Calculated properties

When AgI6InNaY [R3] ((0001) biaxial strain, ε_∥ = +2%, ε_⊥ = 0) is calculated with HSE06 hybrid DFT, the ⟨d_NN⟩ is 3.124 Å, the min. I–1NN distance is 3.052 Å and the longest I–X distance (X = first-shell neighbor) is 3.596 Å.
When AsAuSr [P63/mmc] (same cell size and shape as SrAgAs) is calculated with r2SCAN meta-GGA, the ⟨d_NN⟩ is 2.865 Å and the Au-site bond length averaged over the 3 nearest neighbours is 2.620 Å.
When TiCr2 [Fd-3m] (+1% uniaxial strain along [111], other dimensions held) is calculated with r2SCAN meta-GGA, the ⟨d_NN⟩ is 2.554 Å, the min. Cr–1NN distance is 2.412 Å and the longest Cr–X distance (X = first-shell neighbor) is 2.428 Å.
We ran r2SCAN meta-GGA on SrZrAu2 [P4/mmm] (on the lattice of SrZrPt2) and found that its ⟨d_NN⟩ is 2.962 Å and its Au-site bond length averaged over the 5 nearest neighbours is 2.901 Å.
When Fe4HfPd [F-43m] (+4.5% [110]/[001] shear strain) is calculated with r2SCAN meta-GGA, the ⟨d_NN⟩ is 2.543 Å, the min. Hf–1NN distance is 2.812 Å and the longest Hf–X distance (X = first-shell neighbor) is 3.052 Å.
We ran DFT (PBEsol) on La3PS2 [Immm] (same cell size and shape as Y3PS2) and found that its ⟨d_NN⟩ is 2.751 Å and its La-site bond length averaged over the 6 nearest neighbours is 2.756 Å.
We ran r2SCAN meta-GGA on CdF6GaIn [P312] ((0001) biaxial strain, ε_∥ = +3.6%, ε_⊥ = 0) and found that its ⟨d_NN⟩ is 2.064 Å, its min. Ga–1NN distance is 1.921 Å and its longest Ga–X distance (X = first-shell neighbor) is 1.921 Å.
We ran r2SCAN meta-GGA on Sr2RuInO6 [Fm-3m] (on the lattice of Sr2RuAlO6) and found that its ⟨d_NN⟩ is 2.045 Å and its In-site bond length averaged over the 6 nearest neighbours is 1.991 Å.
We ran r2SCAN meta-GGA on BaNaSb [P4/nmm] (same cell size and shape as NaBaAs) and found that its ⟨d_NN⟩ is 3.162 Å and its Sb-site bond length averaged over the 9 nearest neighbours is 3.271 Å.
When Ni2PdPtSi2 [P4mm] (uniaxial strain ∥ [001]: +1.6%, transverse dimensions constant) is calculated with r2SCAN meta-GGA, the ⟨d_NN⟩ is 2.339 Å, the min. Pt–1NN distance is 2.402 Å and the longest Pt–X distance (X = first-shell neighbor) is 2.998 Å.
We ran r2SCAN meta-GGA on C2SiTa2Zr [P63mc] (same cell size and shape as ZrTa2AlC2) and found that its ⟨d_NN⟩ is 2.332 Å and its Si-site bond length averaged over the 12 nearest neighbours is 3.016 Å.
When Cu2HgSSeSiTe2 [Cm] (+2.4% [001]/[010] shear strain) is calculated with r2SCAN meta-GGA, the ⟨d_NN⟩ is 2.372 Å, the min. S–1NN distance is 2.138 Å and the longest S–X distance (X = first-shell neighbor) is 2.299 Å.
We ran r2SCAN meta-GGA on RbCdP [P-6m2] (on the lattice of CsCdP) and found that its ⟨d_NN⟩ is 2.992 Å and its Rb-site bond length averaged over the 12 nearest neighbours is 3.861 Å.
When NTi2 [P-3m1] (same cell size and shape as Hf2N) is calculated with r2SCAN meta-GGA, the ⟨d_NN⟩ is 2.168 Å and the Ti-site bond length averaged over the 3 nearest neighbours is 2.168 Å.
We ran r2SCAN meta-GGA on ordered In0.2Ga0.8P0.8Sb0.2 [R3m] (+2.25% [11-20]/[1-100] shear strain) and found that its ⟨d_NN⟩ is 2.391 Å, its min. Ga–1NN distance is 2.347 Å and its longest Ga–X distance (X = first-shell neighbor) is 2.551 Å.
When 2H-CuO2Sc (+3.38% [0001]/[11-20] shear strain) is calculated with r2SCAN meta-GGA, the ⟨d_NN⟩ is 1.902 Å, the min. Sc–1NN distance is 2.122 Å and the longest Sc–X distance (X = first-shell neighbor) is 2.124 Å.
We ran r2SCAN meta-GGA on CaO (uniaxial strain ∥ [110]: +1.6%, transverse dimensions constant) and found that its ⟨d_NN⟩ is 2.397 Å, its min. Ca–1NN distance is 2.397 Å and its longest Ca–X distance (X = first-shell neighbor) is 2.417 Å.
We ran r2SCAN meta-GGA on SSeSnSr [P4/mmm] (same cell size and shape as SrPbSSe) and found that its ⟨d_NN⟩ is 3.047 Å and its Sn-site bond length averaged over the 6 nearest neighbours is 3.062 Å.
We ran r2SCAN meta-GGA on CdMg2N2 [I4/mmm] (same cell size and shape as Mg2ZnN2) and found that its ⟨d_NN⟩ is 1.967 Å and its Cd-site bond length averaged over the 2 nearest neighbours is 1.953 Å.
When Ca3N2 [P-3m1] ((10-10) biaxial strain, ε_∥ = +2.4%, ε_⊥ = 0) is calculated with HSE06 hybrid DFT, the ⟨d_NN⟩ is 2.432 Å, the min. Ca–1NN distance is 2.356 Å and the longest Ca–X distance (X = first-shell neighbor) is 2.798 Å.
When MgHfZn2 [Fm-3m] (on the lattice of MgTiZn2) is calculated with r2SCAN meta-GGA, the ⟨d_NN⟩ is 2.742 Å and the Hf-site bond length averaged over the 8 nearest neighbours is 2.742 Å.
We ran r2SCAN meta-GGA on CuLiSc2Se4 [I-42m] (+3.6% [100]/[001] shear strain) and found that its ⟨d_NN⟩ is 2.491 Å, its min. Cu–1NN distance is 2.443 Å and its longest Cu–X distance (X = first-shell neighbor) is 2.453 Å.
We ran r2SCAN meta-GGA on Cu2O [Pn-3m] ((110) biaxial strain, ε_∥ = +3%, ε_⊥ = 0) and found that its ⟨d_NN⟩ is 1.875 Å, its min. O–1NN distance is 1.873 Å and its longest O–X distance (X = first-shell neighbor) is 1.879 Å.
We ran r2SCAN meta-GGA on As4Ca2SrTl2 [C2/m] (same cell size and shape as SrCa2In2As4) and found that its ⟨d_NN⟩ is 2.770 Å and its Tl-site bond length averaged over the 4 nearest neighbours is 2.753 Å.